Simulation summary

CaMg2CdTe3Se (Immm) | DFT-PBEsol | energy of formation: -0.93 eV/atom
orthorhombic BaAl4O7 (Pmn2_1, no. 31), point defect Ga(Al) (site 2 of 2), 12.5% Ga-doped | DFT-r2SCAN | onset of strong absorption (10 per μm): 6.260 eV | reflectance at 589 nm: 6.710 % | refractive index at 589 nm: 1.699 | extinction coefficient at 589 nm: 0.000 | refractive index at 193 nm: 2.062 | extinction coefficient at 193 nm: 0.192
monoclinic BaSiSe3(001) slab (C2/m, no. 12), slab thickness = 10.7 Å | DFT-HSE06 | surface energy: 0.11 J/m2
cobalt yellow (K3CoN6O12), neutral point defect V(K) (site 1 of 2), calculated in a cell of 44 atoms | DFT-r2SCAN | net spin moment of the cell: 1 μB | largest spin moment on one atom: 0.080 μB
tetragonal La2CoNiN (P4/mmm, no. 123), neutral point defect Co(La), calculated in a cell of 30 atoms | DFT-HSE06 | net spin moment of the cell: 11.7 μB | largest spin moment on one atom: 2.225 μB
monoclinic Ac4CoCl5 (C2/m, no. 12), neutral point defect Ac(i), supercell size: 30 atoms, reference: pure elements | MACE-MPA-0 (machine-learned potential) | defect formation energy: 1.44 eV
CsIrS2 (P63/mmc), neutral Cu interstitial, 32-atom cell | AK13 | calculated widest gap near the Fermi level: 1.243 eV | calculated gap between filled and empty levels: 0.000 eV
orthorhombic Pt4In(001) slab (Imma, no. 74), slab thickness = 13.9 Å | DFT-PBEsol | work function: 4.79 eV
rhombohedral PdAu8Zn6 (R-3, no. 148) | DFT-PBEsol | calculated band gap: 0.00 eV
hexagonal Au7Cu2(10-10) slab (P-62m, no. 189), slab thickness = 13.3 Å | PET-OMAD-S (machine-learned potential) | surface energy: 1.25 J/m2
Fe2Rh4Pt3 (C2/m) | DFT-PBEsol (remark: not the ground state) | energy of formation: -0.07 eV/atom
monoclinic Mo2S2SeTe (Cm, no. 8), freestanding sheet, 2 ML | DFT-r2SCAN (remark: doubtful) | electron affinity: 4.87 eV
monoclinic Cs2GeSeTe (P2_1/m, no. 11) | DFT-PBEsol | lattice constant a: 9.485 Å | lattice constant b: 4.390 Å | lattice constant c: 10.22 Å | density: 4.325 g/cm³ | mean distance to the nearest neighbour: 2.933 Å | β of the conventional cell: 100.3 °
Cu3Au-type PtCu3 | DFT-r2SCAN | volume: 12.5 Å³/atom
monoclinic Co3Pt2Ni4(100) slab (C2/m, no. 12), slab thickness = 11.4 Å | DFT-PBEsol | density of states within about 0.2 eV of the Fermi level: 1.254 states/eV per atom | spin polarisation near the Fermi level: -68.91 % | largest spin moment on one atom: 2.013 μB
monoclinic Ge3SiC (C2/m, no. 12), neutral point defect V(Ge) (next to 1 C), calculated in a cell of 30 atoms | DFT-HSE06 | density of states within about 0.4 eV of the Fermi level: 0.139 states/eV per atom
tetragonal YBiV2O8(100) slab (I-4m2, no. 119), slab thickness = 3.6 Å | r2SCAN+rVV10 | ionization energy: 7.27 eV
BiSb3SeTe5, neutral point defect V(Te) (site 2 of 5) in a sheet, calculated in a cell of 20 atoms | DFT-r2SCAN (remark: doubtful) | electron affinity: 4.29 eV
InGa3Al2As6 (P1), neutral As vacancy (site 6 of 6), 24-atom cell, from the pure elements | DFT (LDA) (remark: doubtful: it includes the strain energy of another functional's geometry) | defect formation energy: 3.52 eV
YPdAl (Pnma), (001) surface, 15.3 Å film | DFT-PBEsol | density of states within about 0.2 eV of the Fermi level: 0.642 states/eV per atom
Y4Ge2N (I4/mmm), (001) surface, 15.1 Å film | DFT-PBEsol | surface energy: 0.87 J/m2
tetragonal Ta3Mo(100) slab (I4/mmm, no. 139), slab thickness = 4.6 Å | EAM (force field) | surface energy: 2.07 J/m2
tetragonal BaNbRhAs2 (I-4m2, no. 119) | DFT-PBEsol | energy of formation: -0.81 eV/atom
Cu3AgZn2Ge2Se8 (C2) | DFT-HSE06 (remark: doubtful: it includes the strain energy of another functional's geometry) | energy of mixing from Ag2ZnGeSe4 and Cu2ZnGeSe4 in the I-42m structure: 7.652 meV/atom